DFT results

With HSE06 + one-dimensional multiphonon theory, we obtain for the C<sub>Si</sub>-H<sub>i</sub> complex in 4H-carborundum (space group P6<sub>3</sub>mc) (at the h site of Si, total magnetic moment 0 μ_B for q = +1 and 1 μ_B for q = 0, metastable configuration for q = +1) (remark: other routes probably dominate; such values missed their lab check badly, and real capture can be far faster) a hole-capture cross section of the 0 charge state at 150 K, direct multiphonon process of 6.6e-21 cm², a hole-capture cross section of the 0 charge state at 450 K, direct multiphonon process of 1e-20 cm², a hole capture coefficient C<sub>p</sub> at 300 K by direct multiphonon capture, initial charge state 0 of 5.8e-14 cm³/s and a thermal activation energy of σ<sub>p</sub> near 300 K, hole capture by the defect in charge state 0 of 0.02 eV.
Calculations on the P<sub>Al</sub> defect in scandium trialuminide (space group Pm-3m) with PBEsol + defect scattering theory (remark: not checked against measurements) yield a residual resistivity per atomic percent in the dilute limit of 7.48 μΩ cm per at.%.
With r2SCAN meta-GGA, we obtain for an O atom (neighbours Zn at 1.97 Å (which has 4 O), Zn at 2.04 Å (4 O), In at 2.09 Å (5 O), In at 2.18 Å (6 O); 2.69 Å from the defect) at an O vacancy holding one H (charge +1; as H on metal; the missing O was bonded to 2 In and 1 Zn; nearest metals In at 2.0 Å, Zn at 2.1 Å, In at 2.2 Å, In at 3.1 Å and Zn at 3.7 Å) in amorphous In-Zn-O with In:Zn = 1:1 (remark: such values missed their lab check; a learned potential made the glass) a NQCC C_Q for ¹⁷O of 3.76 MHz and an EFG tensor asymmetry of 0.25.
With rev-vdW-DF2, we obtain for a bilayer of WSSe (Se-W-S from the bottom) on WSe2 in AbA CaC stacking (sites lettered from the bottom, anions in capitals, strained to a common lattice) (remark: not checked against measurements; sensitive to the choice of valence shells) a total energy minus that of the AbA BcB stacking sequence of -0.25 meV per unit cell and an interlayer spacing d (between the facing atomic planes) of 3.210 Å.
Calculations on the Al<sub>i</sub> defect in elemental silicon (charge +2, spin 1/2, about Td symmetry, nucleus: Si with 4 Si at 2.36 to 2.43 Å and 1 Al at 2.48 Å, 2.48 Å from the atom with the most spin, mean of 4 alike) with DD-PBE0 on HSE06 geometries yield a N↑ − N↓ in the atom's Voronoi cell of 0.026 electrons.
With r2SCAN+rVV10, we obtain for HfO<sub>2</sub> in space group Pca2₁ (No. 29) ((111) film, equibiaxial strain -1% (tensile positive)) a mean Born charge of hafnium of 5.21 e and a mean Born charge of oxygen of -2.60 e.
Calculations on an isolated pair of neutral B and Y atoms (lowest electronic state found, relative to the separate atoms) with scalar-relativistic PBE0 (remark: not checked against measurements) yield a pair interaction energy at an interatomic distance of 0.4 Å of 838.3 eV, a pair interaction energy at an interatomic distance of 0.45 Å of 607.8 eV, a pair interaction energy at an interatomic distance of 0.5 Å of 451.2 eV, a pair interaction energy at an interatomic distance of 0.6 Å of 264.6 eV, a pair interaction energy at an interatomic distance of 0.7 Å of 162.9 eV and a pair interaction energy at an interatomic distance of 0.8 Å of 100.9 eV.
With DLPNO-CCSD(T)/CBS//B3LYP-D4 plus ωB97M-V/SMD solvation, we obtain for the aqueous oxidation of the Si-Ge bond of SiH2F-GeH3 (a cluster model of SiGe) by HO2⁻ (3 further explicit waters, etchant at 1 mol/L, multistep oxidation) (remark: this method missed its lab check; no saddle was found, so a constrained structure stands in for it; in ωB97M-V/SMD it lies below a neighboring minimum, so is no barrier from that side) a G(TS1) − G(separated reactants) for Si–O formation at 25 °C of 16.7 kJ/mol.
Calculations on the gas-phase dissociative electron attachment e⁻ + SiMe2(OMe)2 → SiMe2(OMe)⁻ + OCH3 with r2SCAN-D4//ωB97X-D3(BJ) (remark: not checked against measurements) yield a thermochemical onset at 0 K of 4.06 eV.
Calculations on the aqueous cleavage of the Si-O bond of SiF3-OSiH3 (a cluster model of SiO2) by water (helped by NH4⁺) (microsolvated by 3 extra waters, 1 mol/L etchant, associative route) with ωB97M-V/SMD//B3LYP-D4 (remark: this method missed its lab check) yield a gas-phase electronic component of the free-energy barrier at 25 °C of 56.4 kJ/mol, a continuum solvation correction ΔΔG_solv to the free-energy barrier at 25 °C of -82.6 kJ/mol, a zero-point correction to the Gibbs free energy barrier at 25 °C of 7.1 kJ/mol, a thermal enthalpy contribution to the Gibbs free energy of activation at 25 °C of -6.0 kJ/mol and a −TΔS‡ at 25 °C of 67.0 kJ/mol.
Calculations on interstitial H near the interface of SiO2 on Si(001) (model 2) (7.3 Å into the Si from interface 1, bonded to 2 Si at charge +1, bonded to 1 Si at charge -1) with r2SCAN meta-GGA (remark: one site in one model; its depth differs with its charge; the same calculation in HSE06 missed its lab check) yield a thermodynamic transition level ε(+1/-1) relative to the Si valence band maximum of 0.58 eV.
With LAK on r2SCAN geometries, we obtain for GaN (space group P63mc) with 2.08% S occupancy of the N sites (9.2×10²⁰ S atoms per cm³) (non-SOC calculation, ordered array of neutral impurities, host at its undoped r2SCAN lattice constants) (remark: not checked against measurements) an rms electron–defect scattering matrix element of the dopant multiplied by supercell volume Ω, for q = 0.61 Å⁻¹ at 1.21 eV from the conduction band edge of 37 eV Å³.